Calculated properties

*CHCF → *CCF + *H over Ir(100)
functional: harmonic transition-state theory on RPBE//rev-vdW-DF2
log10(k_f/s⁻¹) at 200 °C: 2.0
log10(k_f/s⁻¹) at 300 °C: 4.0
log10(k_f/s⁻¹) at 400 °C: 5.4
lg(k_rev/s⁻¹) at 300 °C, site-normalised, unit coverages: 6.9
log10 of the reactive sticking coefficient at 300 °C: 0.0

orthorhombic HfO₂ (Pca2₁), point defect Ti_Hf, charge +1, spin 1/2, about C1 symmetry, nucleus: O with 3 Hf at 2.05 to 2.16 Å, 2.73 Å from the atom with the most spin
functional: DD-PBE0 on HSE06 geometries
remark: a lower, rearranged state exists; the electron may be partly the host's own
isotropic hyperfine interaction with the oxygen-17 nucleus: -5.25 MHz
¹⁷O anisotropic hfi parameter (A∥ − a)/2: -6.39 MHz
oxygen-17 quadrupole coupling constant (QCC): 0.98 MHz
site spin magnetisation (Voronoi-cell integration): 0.036 electrons

α-cristobalite SiO2(101) with 4.9 single silanols per nm², band of the bend of OH bonded to Si (mixed with the Si-O stretch of OH bonded to Si; 2 modes per cell) at the reacting site after the step O-MoCl4* + H2O → O-MoCl3(OH)* + HCl (earlier: MoCl5 binds at O-H and loses Cl as HCl), 1.6 nm² cell
functional: r2SCAN+rVV10
remark: the product may have lower forms
contribution of the assigned motion to the band: 51 %

reaction Rh(hfac)(CO)2* → Rh(CF3C(O)CC(CF3)O)(CO)2* + H* on Rh(111) precovered with 0.6 hfac per nm², 1.57 nm² cell, hfac: hexafluoroacetylacetonate
functional: rev-vdW-DF2
remark: this method missed its lab check on clean surfaces' barriers
E_TS − E_IS, with the adsorbed reactant as initial state: 1.31 eV
transition-state energy relative to the gas-phase reactant: -1.93 eV
transition-state destabilisation relative to the clean surface, both energies referenced to the gas (positive = less stable): 0.09 eV

alpha-Al2O3 (R-3c), Sc on Al's site, in its lowest form at each charge
functional: HSEsol
remark: the supercell may bias an open shell's anisotropy; not checked against measurements
P_min (q = +1, E_F at VBM), lowest principal value of the elastic dipole tensor P_ij (P > 0 for expansion): 13.0 eV
intermediate principal value of the force dipole tensor (elastic dipole, positive for dilation of the crystal) in the +1 charge state, E_F at the valence band top: 14.2 eV
largest principal elastic dipole component, q = +1, Fermi level referenced to and set at the VBM (positive sign for lattice dilation): 17.8 eV

ordered Hf₀.₅Zr₀.₅O₂ (Pc), point defect Oᵢ, total spin moment of 0 μB in the 0 charge state and 1 μB in the -1 charge state
functional: HISS
remark: a lower electronic state was found; one charge is never the lowest (negative U); such values missed their lab check
structural relaxation energy of the q = 0 state from the atomic positions of the q = -1 state: 3.43 eV
S_HR in charge state 0, from the geometry of charge state -1: 54
effective harmonic phonon energy of the q = 0 potential energy curve in the 0/-1 configuration coordinate diagram: 63 meV
effective harmonic phonon energy of the q = -1 potential energy curve in the 0/-1 configuration coordinate diagram: 44 meV

diamond cubic Si (Fd-3m), B on Si's site next to interstitial Mn, charge 0, Cs but nearly C3v symmetry
functional: HSE06 at r2SCAN's lattice
average B–Si bond length (4 bonds of the defect B, 64-site supercell, single k-point): 2.138 angstrom

low-density non-crystalline InGaZnO₄ (mass density 5.24 g/cm³), O atom (bonded to 2 Ga and 2 Zn; 3.78 Å from the defect) at an O vacancy with one H 2.5 Å away (charge -1; as H on metal; the missing O was bonded to 2 In and 2 Zn; the metals nearest to the vacant site are In at 1.7 Å, Zn at 1.8 Å, In at 2.1 Å, Zn at 2.3 Å and Ga at 3.4 Å)
functional: r2SCAN
remark: such values missed their lab check; a learned potential made the glass; it may ionize in a larger cell; metals trap two of the electrons, and in HSE06 such forms are almost never as stable as charge +1
¹⁷O quadrupole coupling C_Q (eQV_zz/h): -2.99 MHz
electric field gradient asymmetry parameter: 0.48